Computed values

- Mo<sub>2</sub>TaV<sub>5</sub> (space group I4/mmm): r²SCAN ΔE<sub>f</sub> -0.04 eV/atom
- C<sub>2</sub>PZr<sub>4</sub> (space group Cmcm): r²SCAN rigidity modulus 109 GPa, elastic modulus 271 GPa, Poisson ratio 0.24, ρ 6.29 g/cm³, bulk modulus of elasticity 176 GPa, universal elastic anisotropy index 0.26
- TiAgAu4 (space group Pmmm): r²SCAN mean atoms-in-molecules (AIM) basin volume for Ti 10.3 Å^3, mean atoms-in-molecules (AIM) basin volume for Ag 15.6 Å^3, mean atoms-in-molecules (AIM) basin volume for Au 19.4 Å^3
- RbNaHgF6 (space group P312): r²SCAN μ_Hg 0.58 Bohr magnetons, μ_F 0.23 Bohr magnetons
- Ag<sub>2</sub>K<sub>2</sub>PuTe<sub>4</sub> (space group C2/m): r2SCAN+rVV10 normalized first moment of the occupied Pu 5f projected density of states about the VBM -1.40 eV, number of 5s electrons per tellurium atom in filled states 1.7, normalized first moment of the occupied Te 5s projected density of states about the VBM -10.66 eV, number of 5p electrons per tellurium atom in filled states 4.7, normalized first moment of the occupied Te 5p projected density of states about the VBM -2.06 eV
- Li4ZnReO6 (space group C2): r²SCAN mean atoms-in-molecules (AIM) basin volume for Li 2.9 Å^3, mean atoms-in-molecules (AIM) basin volume for Zn 8.4 Å^3, mean atoms-in-molecules (AIM) basin volume for Re 9.2 Å^3, mean atoms-in-molecules (AIM) basin volume for O 13.2 Å^3
- CEu<sub>2</sub>GeO<sub>7</sub> (space group P-1): r²SCAN m<sub>e</sub>* (DOS) 13 m₀, N<sub>C</sub> (300 K) 1.2e+21 cm^-3, spacing of the two lowest conduction bands in the spin channel of the CBM 0.00 eV, separation between E<sub>c</sub>↑ and E<sub>c</sub>↓ 3.94 eV, m<sub>h</sub>* 6.8 m₀, density-of-states mass m<sub>d</sub>* for holes 5.5 m₀
- CoCuNi<sub>3</sub> (space group R3m): r²SCAN incompressibility 210 GPa